Simulation summary

Cu–Tc pair (neutral atoms, isolated), lowest potential curve found, separated-atom asymptote set to zero by scalar-relativistic LDA (remark: not checked against measurements) → interatomic potential at 0.3 Å 7951.1 eV, interatomic potential at 0.35 Å 5343.5 eV, interatomic potential at 0.4 Å 3698.4 eV, interatomic potential at 0.45 Å 2636.5 eV, interatomic potential at 0.5 Å 1936.7 eV, interatomic potential at 0.6 Å 1030.6 eV
F–V pair (neutral atoms, isolated), lowest potential curve found, separated-atom asymptote set to zero by scalar-relativistic ωB97M-V (remark: not checked against measurements) → interatomic potential at 0.125 Å 10250.6 eV, interatomic potential at 0.15 Å 7469.1 eV, interatomic potential at 0.2 Å 4287.8 eV, interatomic potential at 0.25 Å 2661.5 eV, interatomic potential at 0.3 Å 1767.7 eV, interatomic potential at 0.35 Å 1241.0 eV
Zr–Pd pair (neutral atoms, isolated), lowest potential curve found, separated-atom asymptote set to zero by scalar-relativistic CCSD(T) (remark: not checked against measurements) → interatomic potential at 1.5 Å 14.69 eV, interatomic potential at 1.6 Å 7.606 eV, interatomic potential at 1.8 Å 0.442 eV, interatomic potential at 2 Å -2.175 eV
isolated system of two neutral sulfur atoms, lowest potential curve found, separated-atom asymptote set to zero by scalar-relativistic r2SCAN (remark: not checked against measurements) → interatomic potential at 1 Å 69.71 eV, interatomic potential at 1.1 Å 42.50 eV, interatomic potential at 1.2 Å 24.10 eV, interatomic potential at 1.3 Å 12.19 eV, interatomic potential at 1.4 Å 4.688 eV, interatomic potential at 1.5 Å 0.112 eV
Cl–Ba pair (neutral atoms, isolated), lowest potential curve found, separated-atom asymptote set to zero by scalar-relativistic Hartree-Fock (remark: not checked against measurements) → interatomic potential at 2 Å 1.608 eV, interatomic potential at 2.2 Å -1.653 eV
Y–Hg pair (neutral atoms, isolated), lowest potential curve found, separated-atom asymptote set to zero by scalar-relativistic CCSD(T) (remark: not checked against measurements) → interatomic potential at 1.5 Å 35.44 eV, interatomic potential at 1.6 Å 24.67 eV, interatomic potential at 1.8 Å 12.26 eV, interatomic potential at 2 Å 6.205 eV, interatomic potential at 2.4 Å 1.289 eV, interatomic potential at 2.8 Å 0.076 eV
Y–Lu pair (neutral atoms, isolated), lowest potential curve found, separated-atom asymptote set to zero by scalar-relativistic ωB97M-V (remark: not checked against measurements) → interatomic potential at 0.8 Å 566.8 eV, interatomic potential at 0.9 Å 349.5 eV, interatomic potential at 1 Å 219.3 eV, interatomic potential at 1.1 Å 139.9 eV, interatomic potential at 1.2 Å 91.38 eV, interatomic potential at 1.3 Å 60.06 eV
Kr–Lu pair (neutral atoms, isolated), lowest potential curve found, separated-atom asymptote set to zero by scalar-relativistic LDA (remark: not checked against measurements) → interatomic potential at 3.75 Å -0.089 eV
Ru–Cd pair (neutral atoms, isolated), lowest potential curve found, separated-atom asymptote set to zero by scalar-relativistic Hartree-Fock (remark: not checked against measurements) → interatomic potential at 0.8 Å 585.9 eV, interatomic potential at 0.9 Å 355.8 eV, interatomic potential at 1 Å 226.2 eV, interatomic potential at 1.1 Å 149.2 eV, interatomic potential at 1.2 Å 100.1 eV, interatomic potential at 1.3 Å 67.98 eV
Sb–Pb pair (neutral atoms, isolated), lowest potential curve found, separated-atom asymptote set to zero by scalar-relativistic PBE0 (remark: not checked against measurements) → interatomic potential at 0.4 Å 8986.9 eV, interatomic potential at 0.45 Å 6312.7 eV, interatomic potential at 0.5 Å 4593.5 eV, interatomic potential at 0.6 Å 2593.4 eV, interatomic potential at 0.7 Å 1510.5 eV, interatomic potential at 0.8 Å 915.3 eV
an isolated pair of neutral O and Ru atoms, lowest electronic state found, relative to the separate atoms by scalar-relativistic ωB97M-V (remark: not checked against measurements) → interatomic potential at 0.15 Å 11501.5 eV, interatomic potential at 0.2 Å 6732.4 eV, interatomic potential at 0.25 Å 4205.5 eV, interatomic potential at 0.3 Å 2739.4 eV, interatomic potential at 0.35 Å 1860.1 eV, interatomic potential at 0.4 Å 1313.2 eV
Fe–La pair (neutral atoms, isolated), lowest potential curve found, separated-atom asymptote set to zero by scalar-relativistic LDA (remark: not checked against measurements) → interatomic potential at 0.3 Å 8919.2 eV, interatomic potential at 0.35 Å 5980.2 eV, interatomic potential at 0.4 Å 4182.4 eV, interatomic potential at 0.45 Å 2956.2 eV, interatomic potential at 0.5 Å 2101.3 eV, interatomic potential at 0.6 Å 1130.1 eV
Tc–Ru pair (neutral atoms, isolated), lowest potential curve found, separated-atom asymptote set to zero by scalar-relativistic PBE0 (remark: not checked against measurements) → interatomic potential at 0.7 Å 912.1 eV, interatomic potential at 0.8 Å 530.2 eV, interatomic potential at 0.9 Å 307.4 eV, interatomic potential at 1 Å 180.7 eV, interatomic potential at 1.1 Å 106.4 eV, interatomic potential at 1.2 Å 61.94 eV
F–Au pair (neutral atoms, isolated), lowest potential curve found, separated-atom asymptote set to zero by scalar-relativistic r2SCAN (remark: not checked against measurements) → interatomic potential at 1.2 Å 23.46 eV, interatomic potential at 1.3 Å 12.00 eV, interatomic potential at 1.4 Å 5.091 eV, interatomic potential at 1.5 Å 1.039 eV, interatomic potential at 1.6 Å -1.244 eV, interatomic potential at 1.8 Å -2.995 eV
Se–Xe pair (neutral atoms, isolated), lowest potential curve found, separated-atom asymptote set to zero by scalar-relativistic Hartree-Fock (remark: not checked against measurements) → interatomic potential at 2.2 Å 3.327 eV, interatomic potential at 2.4 Å 2.315 eV, interatomic potential at 2.6 Å 1.812 eV, interatomic potential at 2.8 Å 1.062 eV, interatomic potential at 3 Å 0.619 eV, interatomic potential at 3.25 Å 0.312 eV
Ga–Au pair (neutral atoms, isolated), lowest potential curve found, separated-atom asymptote set to zero by scalar-relativistic LDA (remark: not checked against measurements) → interatomic potential at 0.35 Å 8461.3 eV, interatomic potential at 0.4 Å 5785.6 eV, interatomic potential at 0.45 Å 4083.7 eV, interatomic potential at 0.5 Å 2929.0 eV, interatomic potential at 0.6 Å 1534.3 eV, interatomic potential at 0.7 Å 850.8 eV
He–Re pair (neutral atoms, isolated), lowest potential curve found, separated-atom asymptote set to zero by scalar-relativistic PBE0 (remark: not checked against measurements) → interatomic potential at 0.35 Å 681.3 eV, interatomic potential at 0.4 Å 482.0 eV, interatomic potential at 0.45 Å 347.7 eV, interatomic potential at 0.5 Å 254.9 eV
an isolated pair of neutral Br and Pb atoms, lowest electronic state found, relative to the separate atoms by scalar-relativistic LDA (remark: not checked against measurements; lacks spin-orbit coupling, which matters here) → interatomic potential at 1.8 Å 5.399 eV, interatomic potential at 2 Å -0.441 eV, interatomic potential at 2.2 Å -3.023 eV, interatomic potential at 2.4 Å -3.994 eV
an isolated pair of neutral Ne and W atoms, lowest electronic state found, relative to the separate atoms by scalar-relativistic CCSD(T) (remark: not checked against measurements; lacks spin-orbit coupling, which matters here) → interatomic potential at 0.8 Å 194.2 eV, interatomic potential at 0.9 Å 120.3 eV, interatomic potential at 1 Å 76.90 eV, interatomic potential at 1.1 Å 49.99 eV, interatomic potential at 1.2 Å 32.90 eV, interatomic potential at 1.3 Å 21.64 eV
an isolated pair of neutral B and Pb atoms, lowest electronic state found, relative to the separate atoms by scalar-relativistic ωB97M-V (remark: not checked against measurements) → interatomic potential at 0.2 Å 6523.0 eV, interatomic potential at 0.25 Å 4060.2 eV, interatomic potential at 0.3 Å 2679.8 eV, interatomic potential at 0.35 Å 1825.0 eV, interatomic potential at 0.4 Å 1283.3 eV, interatomic potential at 0.45 Å 931.3 eV
V–Ru pair (neutral atoms, isolated), lowest potential curve found, separated-atom asymptote set to zero by scalar-relativistic CCSD(T) (remark: not checked against measurements) → interatomic potential at 0.7 Å 527.0 eV, interatomic potential at 0.8 Å 292.6 eV, interatomic potential at 0.9 Å 166.7 eV, interatomic potential at 1 Å 96.23 eV, interatomic potential at 1.1 Å 54.93 eV, interatomic potential at 1.2 Å 29.98 eV
Br–Sb pair (neutral atoms, isolated), lowest potential curve found, separated-atom asymptote set to zero by scalar-relativistic Hartree-Fock (remark: not checked against measurements) → interatomic potential at 0.3 Å 10580.0 eV, interatomic potential at 0.35 Å 7207.8 eV, interatomic potential at 0.4 Å 5073.3 eV, interatomic potential at 0.45 Å 3573.1 eV, interatomic potential at 0.5 Å 2598.1 eV, interatomic potential at 0.6 Å 1484.8 eV
Si–Ti pair (neutral atoms, isolated), lowest potential curve found, separated-atom asymptote set to zero by scalar-relativistic ωB97M-V (remark: not checked against measurements) → interatomic potential at 1 Å 70.64 eV, interatomic potential at 1.1 Å 43.91 eV, interatomic potential at 1.2 Å 27.50 eV, interatomic potential at 1.3 Å 17.45 eV, interatomic potential at 1.4 Å 11.00 eV, interatomic potential at 1.5 Å 6.523 eV
Lu–Os pair (neutral atoms, isolated), lowest potential curve found, separated-atom asymptote set to zero by scalar-relativistic Hartree-Fock (remark: not checked against measurements) → interatomic potential at 0.45 Å 7155.6 eV, interatomic potential at 0.5 Å 5025.4 eV, interatomic potential at 0.6 Å 2546.0 eV, interatomic potential at 0.7 Å 1365.8 eV, interatomic potential at 0.8 Å 769.6 eV, interatomic potential at 0.9 Å 445.3 eV